Simulation summary

compound; space group; functional; remark; maximum zone-center phonon frequency (no LO-TO splitting) [cm⁻¹]
Ge2Si; #12; GFN1-xTB (tight binding); without LO-TO splitting; 385